| Formula | Symmetry | Case | Theory | Remark | Result |
|---|---|---|---|---|---|
| ZnO (zinc monoxide) | - | Ba dopant on a Zn site (BaZn), electrically neutral, 1x10^20 defects/cc | r²SCAN + T-matrix and Boltzmann transport | this method missed its lab check | mean phonon-defect scattering rate (1.5 THz) 210 ns⁻¹; mean phonon-defect scattering rate (2 THz) 89 ns⁻¹; mean phonon-defect scattering rate (3 THz) 64 ns⁻¹; mean phonon-defect scattering rate (4 THz) 51 ns⁻¹ |
| 4H-SiC | P63mc | Ta on C's site, 4H polytype, quasi-cubic (k) C site, charge +2, 1 unpaired electron, Ta relaxed off the site, no free-carrier scattering, 1e20 defects/cm³ | r²SCAN + T-matrix and Boltzmann transport | this method missed its lab check on dopants that give free carriers; the defect's scattering is probably a little low; leaves out scattering by the defect's spin or reorientation | mean phonon-defect scattering rate (2 THz) 7.3 ns⁻¹; mean phonon-defect scattering rate (3 THz) 590 ns⁻¹; mean phonon-defect scattering rate (4 THz) 270 ns⁻¹; mean phonon-defect scattering rate (6 THz) 120 ns⁻¹; mean phonon-defect scattering rate (8 THz) 210 ns⁻¹; mean phonon-defect scattering rate (12 THz) 240 ns⁻¹ |
| ZnInGaO4 | R3m | V on Zn's site, ordered model, charge +3, no free-carrier scattering, 1e20 defects/cm³ | r²SCAN + T-matrix and Boltzmann transport | this method missed its lab check on dopants that give free carriers; the defect's scattering is probably a little low; the real, disordered material conducts heat much less well | mean phonon-defect scattering rate (0.5 THz) 0.077 ns⁻¹; mean phonon-defect scattering rate (1 THz) 1.9 ns⁻¹ |